Simulation summary

When damaraite (ClHO3Pb3) is calculated with r²SCAN+rVV10, the theoretical energy band gap is 2.50 eV.
We ran HSE on monoclinic P2Se6Zn2 (C2/m, no. 12) and found that its theoretical energy band gap is 2.11 eV.
We ran HSE on monoclinic F4H10Mg7 (C2/m, no. 12) and found that its theoretical energy band gap is 5.92 eV.
When triclinic KNO (P-1, no. 2) is calculated with r²SCAN, the theoretical energy band gap is 2.84 eV.